[r2SCAN meta-GGA] reduced-density amorphous InGaZnO4 (ρ = 4.75 g cm⁻³), Zn atom (bonded to 4 O; 3.09 Å from the defect) at interstitial H (charge +1; as a hydroxyl; nearest metals In at 2.6 Å, In at 2.6 Å, Zn at 2.8 Å, In at 2.8 Å and Zn at 3.0 Å) (remark: such values missed their lab check; a learned potential made the glass): ⁶⁷Zn NMR quadrupolar coupling parameter C_Q = -17.6 MHz, quadrupole asymmetry parameter η = 0.52